{"formula": "CePI", "sg": "C2/m", "xc": "r2SCAN+rVV10 shifted to the HSE06 gap", "n(589 nm, E ⊥ ab)": 2.61, "RI at 589 nm (vibration direction 13° from b)": 3.54, "index of refraction at 13° to the a-axis for a wavelength of 589 nm": 3.67}
{"formula": "Ti₃TlN", "sg": "Pm3̄m", "xc": "r2SCAN", "λ_dip (reflectance) [nm]": 670, "R_min at the reflectivity dip [%]": 43}
{"formula": "Y4Ta2Ga3C3", "sg": "C2/c", "xc": "r2SCAN", "cell volume per atom [Å³ per atom]": 18.0}
{"formula": "GdSiI", "sg": "P3̄m1", "xc": "r2SCAN+rVV10", "N(EF) including spin-orbit coupling [per eV per atom]": 0.26}
{"formula": "Cs₃Sm₂HoTe₆", "sg": "C2/m", "xc": "r2SCAN+rVV10 shifted to the HSE06 gap", "n(589 nm, E ⊥ ab)": 2.63, "real part of the refractive index for E ∥ b at 589 nm": 2.86, "index of refraction along a at a wavelength of 589 nm": 2.86}
{"formula": "HfAg₂Zn₉", "sg": "R3̄m", "xc": "r2SCAN", "ΔEf [eV atom⁻¹]": -0.06}
{"formula": "Mg₃Ti₄(PO₄)₆", "sg": "P1̄", "xc": "r2SCAN+U shifted to the HSE06 gap", "static refractive index n(0)": 1.74, "ε∞": 3.01, "n(589 nm)": 1.77, "optical birefringence (λ → ∞)": 0.057, "birefringence (λ = 589 nm)": 0.076, "Abbe number (νd)": 23}
{"formula": "MoGaAl", "sg": "P1̄", "xc": "r2SCAN", "imaginary dielectric function ε2 (interband only) at 3 eV": 16, "imaginary dielectric function ε2 (interband only) at 5 eV": 16}
{"formula": "C₁₀H₁₆O", "sg": "P2₁", "xc": "HSE06", "calculated band gap [eV]": 5.42}
{"formula": "SrPd₄Si₁₂", "sg": "Im3̄", "xc": "r2SCAN", "mean Sr Bader volume [Å³]": 17.6, "mean Pd Bader volume [Å³]": 20.2, "mean Si Bader volume [Å³]": 16.4}
{"formula": "Sc₃Zr₄Ti", "sg": "Pmm2", "xc": "r2SCAN", "zz component of the Ti electric-field-gradient tensor in its principal axis system [×10²¹ V/m²]": 1.33, "ηQ(Ti)": 0.26, "absolute value of the nuclear quadrupole coupling constant of titanium [MHz]": 7.94, "highest Ti NQR frequency [MHz]": 1.69}
{"formula": "CaB₃O₄(OH)₃", "sg": "P2₁/c", "xc": "r2SCAN", "Pugh's ductility index (B/G)": 1.81, "P-wave velocity VP [km s⁻¹]": 6.87, "transverse elastic wave velocity vt [km s⁻¹]": 3.88, "average speed of sound [km s⁻¹]": 4.31, "Debye characteristic temperature [K]": 625, "κ_min [W/(m K)]": 1.9}
{"formula": "CaNiZn", "sg": "C2/m", "xc": "r2SCAN", "resistivity × MFP, worst axis [×10⁻¹⁶ Ω m²]": 28.6}
{"formula": "Rh₆AuIn₅", "sg": "Cmmm", "xc": "r2SCAN", "ΔEf [eV atom⁻¹]": -0.44}
{"formula": "K₃TlCr₂O₈", "sg": "P3̄m1", "xc": "r2SCAN", "average electron effective mass [m_0]": 3.30}
{"formula": "Ta2Sb2S7", "sg": "Imm2", "xc": "r2SCAN+rVV10", "calculated min. direct gap [eV]": 0.69, "calculated SOC-corrected band gap [eV]": 0.35}
{"formula": "AcCu₂Al", "sg": "R3̄m", "xc": "r2SCAN", "N(EF) including spin-orbit coupling [per eV per atom]": 0.59}
{"formula": "La₈Si₅As", "sg": "I4̄", "xc": "r2SCAN", "zz component of the As electric-field-gradient tensor in its principal axis system [×10²¹ V/m²]": 5.71, "ηQ(As)": 0.00, "absolute value of the nuclear quadrupole coupling constant of arsenic [MHz]": 42.9, "highest As NQR frequency [MHz]": 21.5}
{"formula": "SrLaGaGe", "sg": "Amm2", "xc": "r2SCAN", "Sr 4d partial density of states at the Fermi level per eV per Sr atom": 0.29, "La 5d partial density of states at the Fermi level per eV per La atom": 0.57, "La 4f partial density of states at the Fermi level per eV per La atom": 0.039, "Ga 4s partial density of states at the Fermi level per eV per Ga atom": 0.008, "Ga 4p partial density of states at the Fermi level per eV per Ga atom": 0.23, "Ge 4s partial density of states at the Fermi level per eV per Ge atom": 0.007}
{"formula": "Sr₁₃Rh₂", "sg": "P1̄", "xc": "r2SCAN", "shortest Sr–Rh bond length [angstrom]": 2.92, "Sr–Sr nearest-neighbor distance [angstrom]": 4.11}
{"formula": "ScNbZn₄", "sg": "F4̄3m", "xc": "r2SCAN", "calculated band gap [eV]": 0.00}
{"formula": "Rh2Ir7Pt", "sg": "P-1", "xc": "r2SCAN", "plasma frequency [eV]": 7.49, "rms Fermi velocity ⟨v_F²⟩^(1/2) [×10⁵ m/s]": 5.48, "electrical resistivity times electron MFP [×10⁻¹⁶ Ω m²]": 5.19, "minimum plasma energy ħω_p [eV]": 7.03, "Drude plasma energy (maximum over directions) [eV]": 7.90, "resistivity scaling figure of merit ρλ for the best axis [×10⁻¹⁶ Ω m²]": 4.75}
{"formula": "Ba₂NpRuO₆", "sg": "Fm3̄m", "xc": "r2SCAN+U", "Ba 5d partial density of states at the Fermi level per eV per Ba atom": 0.031, "Np 6d partial density of states at the Fermi level per eV per Np atom": 0.073, "Np 5f partial density of states at the Fermi level per eV per Np atom": 0.23, "Ru 4d partial density of states at the Fermi level per eV per Ru atom": 1.31, "O 2p partial density of states at the Fermi level per eV per O atom": 0.066}
{"formula": "Fe5Ga2Si", "sg": "I4/mmm", "xc": "r2SCAN", "log-log slope of magnetic moment versus volume": 0.78, "bulk modulus [GPa]": 154}
{"formula": "Eu₂(C₄O₄)₂(C₂O₄)·4H₂O", "sg": "P2₁/c", "xc": "r2SCAN+rVV10", "elastic constant C11 [GPa]": 56.5, "elastic constant C12 [GPa]": 25.5, "elastic constant C13 [GPa]": 14.9, "elastic constant C22 [GPa]": 33.3, "elastic constant C23 [GPa]": 13.4, "elastic constant C33 [GPa]": 49.8}
{"formula": "Ir₂HfAl", "sg": "P4/mmm", "xc": "r2SCAN", "absolute value of the nuclear quadrupole coupling constant of aluminum [MHz]": 3.58, "highest Al NQR frequency [MHz]": 1.07}
{"formula": "LaPd₂In", "sg": "P6₃/mmc", "xc": "r2SCAN", "absorption cross section per unit volume of a small sphere in water from 400 to 700 nm [μm²/μm³]": 25, "absorption cross section per unit volume of a small sphere in water from 700 to 1350 nm [μm²/μm³]": 5.8}
{"formula": "AuBi2", "sg": "P-3m1", "xc": "r2SCAN+rVV10", "average partial charge on gold by Bader partitioning [e]": -0.71, "average partial charge on bismuth by Bader partitioning [e]": 0.36}
{"formula": "Ag₂MnGeS₄", "sg": "I4̄", "xc": "r2SCAN", "ΔEf [eV atom⁻¹]": -0.52}
{"formula": "Ba₅AuAs", "sg": "P2₁/m", "xc": "r2SCAN+rVV10", "shear modulus [GPa]": 5.5, "Young's modulus (Y) [GPa]": 14.0, "Poisson's ratio σ": 0.28, "ρ [g/cm3]": 4.63, "bulk modulus [GPa]": 9.5, "universal anisotropy": 2.5}
{"formula": "Rb₂CoFeS₄", "sg": "Fddd", "xc": "r2SCAN+rVV10", "magnetic moment per atom [Bohr magnetons per atom]": 0.12}
{"formula": "Ca₁₄LaMg", "sg": "P4/mmm", "xc": "r2SCAN", "ΔEf [eV atom⁻¹]": 0.02}